First-principles data

Crystal, Symmetry, System, Method, Remark, Result
activated complex in the gas-phase protolytic reaction between W(CH3O)2F4 and CH3OH that yields W(CH3O)3F3 and HF, -, singlet PES, ωB97X-D3(BJ), -, length of the forming H–F bond 1.08 Å; MBO(H···F) for the bond being formed 0.60
amorphous oxide with a metal composition of In:Ga:Zn = 2:3:1, -, "In atom (with a share of the trapped electrons; neighbours O at 2.09, 2.24 and 2.26 Å; nearest metal Zn at 2.54 Å; 1.81 Å from the defect) at an O vacancy (charge 0; the missing O was bonded to 2 In, 1 Ga and 1 Zn; nearest metals Zn at 1.4 Å, In at 1.8 Å, In at 2.3 Å, Ga at 2.7 Å and Ga at 3.8 Å)", r2SCAN, not checked against measurements; a learned potential made the glass; with the core hole its sign may differ, "In 1s BE shift (initial state only) vs. mean In BE of the defect-free film 0.20 eV; ΔE_B(In 1s, initial state) with respect to the same site in the defect-free cell 0.00 eV"
"hydroxylated bixbyite In2O3(111), with 3.4 bridging OH per nm²", -, "O atom (in C2H5O; bonded to C, and to 2 In of the surface) of the adsorbed product of the step OH* + EtOH → OEt* + H2O, coverage 0.56 per nm²", r2SCAN ΔSCF on r2SCAN+rVV10 geometries, not checked against measurements; the product may have lower forms, ΔE_B(O 1s) relative to O bonded to H and C in gas-phase EtOH -3.78 eV; initial-state part of the O 1s shift (relative to O bonded to H and C in gaseous EtOH) -0.93 eV; final-state (screening) part of the O 1s shift (relative to O bonded to H and C in gaseous EtOH) -2.85 eV
α-quartz SiO2(0001) (9.7 geminal silanols nm⁻²), -, "band of the bend of OH bonded to Si (mixed with the rock of CH3 bonded to Si; the lower in wavenumber of 2 such; one mode per cell) at the reacting site after the step O-H* + SiMe3(NMe2) → O-SiMe3* + HNMe2, cell area 1.4 nm²", PBEsol, such values missed their lab check in r2SCAN+rVV10; the product may have lower forms, harmonic normal-mode frequency 833 cm⁻¹
4H-silicon carbide, P63mc, "F_{C}-Ge_{Si} pair, 4H polytype, charge 0, spin 1/2, on the hexagonal site of Si and the quasi-cubic site of C, about C1 symmetry, nucleus: C with 4 Si at 1.87 to 1.90 Å, 4.41 Å from the atom with the most spin", DD-PBE0 on HSE06 geometries, -, carbon-13 contact hyperfine coupling 31.0 MHz; ¹³C anisotropic hyperfine parameter b (A∥ = a + 2b) 1.53 MHz; Voronoi atomic spin population ρ 0.018 electrons
metathesis reaction CuI + SiCl4 → CuCl + SiCl3I in the gas phase, -, -, ωB97X-D3(BJ), -, new Cu–Cl bond length in the first product 2.08 Å; MBO of the newly formed Cu–Cl bond in product 1 0.94; Hirshfeld partial charge on the Cu atom of the first product 0.42 e; Si–I internuclear separation for the new bond in the second-listed product 2.39 Å; Mayer bond order of the new Si-I bond in the second product 1.24; net charge on Si in the second product from Hirshfeld population analysis 0.29 e
NH2 coadsorbed with acac on Ir(211) (acac preadsorbed at 1.6 nm⁻²), -, "1.82 nm² cell, acac: acetylacetonate", r2SCAN+rVV10//rev-vdW-DF2, the same calculation in rev-vdW-DF2 missed its lab check on clean surfaces; the layer has a lower arrangement that the search missed; the search may have missed a lower arrangement of the layer; the clean surface's cell may differ in width, ΔE_ads relative to the clean surface (positive = weaker adsorption) 0.16 eV
hexagonal wurtzite Zn0.67Mg0.33O with 4.17% anion-site Se doping, -, "0 GPa, Zn32Mg16O46Se2 quasirandom supercell, single configuration", r2SCAN+rVV10, -, Zn effective coordination number 3.8; mean Zn bond length 1.981 Å; Mg effective coordination number 4.0; mean Mg bond length 1.970 Å; O effective coordination number 4.0; mean O bond length 1.974 Å
TaAl3 (tantalum trialuminide), I4/mmm, "D0₂₂ type, tensile loading along [001] superimposed on 2 GPa hydrostatic tension held fixed, remaining stresses relaxed, stress and strain referred to the hydrostatically stretched state", r2SCAN, past the first instability in r2SCAN, lateral strain in the [100] direction at 30% elongation -1.8 %
ZnTe (space group F-43m) doped with 5.6×10²⁰ cm⁻³ Sb occupying 3.12% of the Te sublattice, -, "periodically repeated neutral impurity, at the pure host's r2SCAN+rVV10 lattice constants, SOC not included", TASK on r2SCAN geometries, not checked against measurements, undoped-host L-valley offset E_L − E_c 0.259 eV; doping shift ΔE_L − ΔE_c of the CB valley at L relative to the band edge -0.005 eV
"Ir_Ti in γ-TiAl(110) (Al termination, site depth 4.2 Å)", -, indexed on the four-atom unit cell, r2SCAN+rVV10 on rescaled rev-vdW-DF2 geometries, the same calculation in rev-vdW-DF2 missed its lab check on pure metals; the slab may have a lower magnetic state, "ΔE_sub (Ir from Ir(s), Ti to Ti(s)) -0.53 eV"
reaction MoCp(CO)2(NO)* → MoCp(CO)2* + NO* on Mo(110) precovered with 4.6 NH per nm², -, surface cell area 1.75 nm², RPBE//rev-vdW-DF2, "the saddle has no imaginary mode on a rigid slab; a lower path, on which other bonds change too, may exist", "E_a,app (from the gas-phase reactant) -1.73 eV; transition-state destabilization relative to the clean surface, both energies referenced to the gas (positive = less stable) 1.22 eV"
glassy ZrF4, -, "reaction ZrH* + F* + SiH4(g) → ZrH2* + SiH3F(g) at a top Zr atom (originally bonded to 6 F), 1.39 nm² surface cell", RPBE//r2SCAN+rVV10, not checked against measurements; one site of one small amorphous model, ligand-uptake reaction energy 1.38 eV
otherwise clean GaSb(110), -, "reaction In(CH3)2* → InCH3* + CH3* (decomposition of an adsorbed fragment; the group's CH3 moves to a surface Ga atom that is three or more bonds from its site, and its In atom bonds to a surface Ga atom that is bonded to its site) at two bonded surface atoms (Ga-CH3 and Sb-In(CH3)2), 1.58 nm² cell", r2SCAN+rVV10, the surface rearranged as it relaxed, C-Ga bond length of the newly formed bond in the product 1.98 Å; In-Ga bond length of the newly formed bond in the product 2.67 Å
"aqueous conversion of [TaO(C5H7O2)2(OH)] (distorted octahedral, singlet, ligand bound by 4 carbonyl O) to [Ta(C5H7O2)2(OH)3] (capped octahedral, singlet, ligand bound by 4 carbonyl O)", -, "balanced by liquid water; ligand, in any protonation state: acetylacetonate", LC-ωPBE-D3(BJ)/SMD//B3LYP-D4 with no outer waters, not checked against measurements, standard-state Gibbs free energy change (25 °C) 25.5 kJ mol⁻¹
gallium on the arsenic site near the interface of Al2O3 on cation-terminated In0.5Ga0.5As(001), -, "in In0.5Ga0.5As, 0.7 Å from Al2O3/In0.5Ga0.5As interface 2, lower cation-terminated In0.5Ga0.5As(001) face, site coordinated by 2 Ga and 2 In", HSE06, one site in one model; its depth differs with its charge, "net spin magnetic moment in charge state -1 1 μB; length of the shortest bond formed by the Ga atom, with Ga, in the -1 charge state 2.435 Å; atomic charge of Ga in the intrinsic atomic orbital basis, charge state -1 -0.32 e; maximum on-site spin moment from Hirshfeld partitioning, on Ga, charge state -1 0.24 μB"
(0001)-oriented α-Al2O3 with its surface hydroxylated to 15.3 bridging OH per nm², -, "Al atom (bonded to 3 H and N, and to O of the surface) of intact adsorbed AlH3(NMe3), θ = 0.73 nm⁻²", HSE06 ΔSCF on r2SCAN+rVV10 geometries, not checked against measurements, core-level Al 2p3/2 binding-energy shift (relative to Al bonded to 3 H and N in gaseous AlH3(NMe3)) -1.08 eV
clean (111) surface of platinum, -, "O atom (bonded to C; O-C 1.17 Å; one of 3 alike) of intact adsorbed Mo(CO)6, θ = 0.94 nm⁻²", r2SCAN+rVV10, "at best metastable, as a reacted form is lower", vertical distance above the highest heavy atom of the adsorbate-free surface 2.7 Å
"rs-CaO (16-f.u. supercell, 1 Ca replaced with Be)", -, no external stress, r2SCAN+rVV10, not checked against measurements, energy with respect to 0.937 rock-salt CaO + 0.063 wurtzite BeO 125.5 meV per formula unit
a-GaZnO (Ga:Zn = 1:2), -, "O atom (neighbours Ga at 1.85 Å (which has 3 O), Ga at 1.90 Å (4 O), Ga at 1.90 Å (4 O); 1.91 Å from the defect) at an O vacancy holding one H (charge +1; as H on metal; the missing O was bonded to 3 Ga; nearest metals Ga at 1.8 Å, Ga at 1.9 Å, Ga at 2.5 Å, Zn at 3.4 Å and Zn at 3.6 Å)", r2SCAN ΔSCF, "not checked against measurements; a learned potential made the glass; includes a lasting rearrangement of the glass; without the cell's charged background, about 0.2 eV higher per unit of positive charge", O 1s core-level binding energy shift relative to the O average in the defect-free film 0.92 eV
amorphous oxide with a metal composition of In:Ga:Zn = 2:1:3, -, "H atom (of a hydroxyl; nearest O at 0.971 and 2.17 Å; its O has Zn at 1.94 Å (which has 4 O), Zn at 2.08 Å (4 O)) at an O vacancy holding two H (charge +2; as one H on metal and a hydroxyl; the missing O was bonded to 4 In; nearest metals In at 2.2 Å, In at 2.2 Å, In at 2.5 Å, Zn at 3.0 Å and In at 3.1 Å)", r2SCAN, "such values missed their lab check, which had only other elements; a learned potential made the glass; includes a lasting rearrangement of the glass", ²H quadrupolar coupling constant (C_Q) 0.282 MHz; asymmetry parameter of the nuclear quadrupole interaction 0.04
gas-phase silylation Rh(Me-amd)(CO)2 + Si2H6 → Rh(SiH3)(CO)2 + SiH3N(C(CH3)(NCH3))(CH3), -, "Me-amd: N,N'-dimethylacetamidinate", transition-state theory with Eckart tunneling on ωB97M-V//ωB97X-D3(BJ), not checked against measurements; another path may be far faster, log10 of the reaction efficiency k/k_coll at 100 °C in the high-pressure limit -11.8; log10 of the reaction efficiency k/k_coll at 200 °C in the high-pressure limit -10.5; log10 of the reaction efficiency k/k_coll at 300 °C in the high-pressure limit -9.7; log10 of the reaction efficiency k/k_coll at 400 °C in the high-pressure limit -9.0
AlN glass, -, "reaction Al-N + CH3OH → Al-OCH3 + H-N of one molecule with one Al-N bond, scission of a representative 1.87 Å bond, with 4 N around the attacked aluminum and 3 Al around the leaving nitrogen, whose other bonds lie 110° and 114° from it", r2SCAN+rVV10, a learned potential made the glass; other bonds change too; the molecule splits at another bond first; the attacked bond doesn't fully break, zero-point contribution to the energy of reaction (referenced to the isolated molecule and pristine glass) 0.17 eV
IrSi (iridium monosilicide), Pnma, "Rh diffusing by the vacancy mechanism, Ir-site species + V_Ir pair, cell setting b < a < c, chemical-potential range cut off by elemental precipitation or spontaneous vacancies, stability against other compounds not imposed", PBEsol on r2SCAN geometries, the same calculation in r2SCAN missed its lab check; an upper bound; diffusion in real samples may be far faster, diffusion activation energy at the equilibrium vacancy concentration under Ir-rich conditions 4.71 eV; diffusion activation energy at the equilibrium vacancy concentration under Si-rich conditions 3.26 eV
a-InGaO (In:Ga = 2:1), -, "O atom (bonded to 2 In and 1 Ga at 1.88 to 2.55 Å), pristine, quenched model 8", r2SCAN, such values missed their lab check; a learned potential made the glass, oxygen-17 quadrupolar coupling C_Q -5.05 MHz; asymmetry parameter of the nuclear quadrupole interaction 0.85
hydroxylated m-ZrO2(-111) at a bridging OH coverage of 4.5 nm⁻², -, "surface O atom (bonded to 3 Zr, and to Hf of the adsorbate; 0.9 Å below the adsorbate-free surface's top heavy atom) beside intact adsorbed HfF4, θ = 0.75 nm⁻²", r2SCAN+rVV10, a bond of the surface opens, minimum O–Zr bond length 2.24 Å; longest O–Zr bond length 2.30 Å; r(O_surf–Hf_ads) 2.14 Å
gaseous Ti(OMe)4(OMe2), -, name: (dimethyl ether)tetramethoxotitanium, ωB97M-V//ωB97X-D3(BJ), -, Ti(3d) character of the attached electron's orbital at the anion's equilibrium geometry 84 %; O(2p) character of the attached electron's orbital at the anion's equilibrium geometry 7 %; proportion of the additional electron's orbital in the relaxed negative ion not described by the free atoms' occupied shells 5 %; root-mean-square orbital radius r_rms of the excess electron (relaxed anion) 1.2 Å
Si2N2O, Cmc21, "N on O's site next to N on O's site, charge +1, spin 1/2, about Cs symmetry, nucleus: Si with 4 N at 1.69 to 1.84 Å, 2.7 Å from the atom with the most spin, mean of 2 alike", HSE06, -, Voronoi atomic spin population ρ 0.008 electrons; s contribution to the site's PAW-sphere spin magnetisation -0.001 electrons; p-projected spin magnetization within the atom's PAW sphere -0.002 electrons; d-projected spin magnetization within the atom's PAW sphere 0.004 electrons
H-terminated Si(110) (one H per surface Si atom), -, "etch step Br2(g) → Br (held as an anion, near the surface but with no covalent bond to it) + Br (on the site's own Si and its neighbour Si), with the surface's Si-Si (the named bond) parted (the first reaction of Br2 near the Si-Si chain bond of (*Si)(*SiH)SiBr2; once the site has reacted with 1 HBr), 1.25 nm² surface cell", transition-state theory on r2SCAN+rVV10, this method missed its lab check on barriers; another bond may react more easily, "log10(r/s⁻¹) for barrier crossing per vacant site from the gas at 1 Torr and 25 °C -1.6; log10(r/s⁻¹) for barrier crossing per vacant site from the gas at 1 Torr and 250 °C 0.0; log10(r/s⁻¹) for barrier crossing per vacant site from the gas at 1 Torr and 600 °C 1.0; log10 k (k in s⁻¹, reaction from the adsorbed state, 25 °C) 3.0; log10 k (k in s⁻¹, reaction from the adsorbed state, 250 °C) 7.1; log10 k (k in s⁻¹, reaction from the adsorbed state, 600 °C) 9.2"
the reaction WCl6* → WCl5* + Cl* on Si-terminated tetragonal WSi2(112) precovered with 6.4 Cl per nm², -, 1.24 nm² cell, rev-vdW-DF2, "this method missed its lab check on clean surfaces' barriers; the surface itself rearranges; it may split as it lands; a ligand has nearly left the adsorbed molecule; the layer has a lower arrangement that the search missed; the barrier may be too high, as the path starts above the reactants' lowest state; the layer rearranges into a higher form than its reference, and a lower one may exist; may include a further rebuilding of the surface", "forward barrier E_a,fwd, referenced to the adsorbed reactant 0.36 eV"
adsorbed C atom on the Ti(0001) surface, -, "1.9 C/nm², most stable site", RPBE on rescaled rev-vdW-DF2 geometries, "the same calculation in rev-vdW-DF2 missed its lab check on pure metals; magnetic, but relaxed without spin", "C adatom binding energy (gas reference: CH4 − 2 H2, exothermic negative) 0.81 eV"
"HBr-dosed m-HfO2(-111), initially clean, at an uptake of 10.7 HBr nm⁻²", -, "removal of one surface atom as HfBr4(g), 1.31 nm² surface cell", rev-vdW-DF2//r2SCAN+rVV10, "not checked against measurements; a rebuilt layer, which a real surface needn't reach; an upper bound", "lowest removal energy found among the sites, with any ligands supplied by the surface 3.15 eV"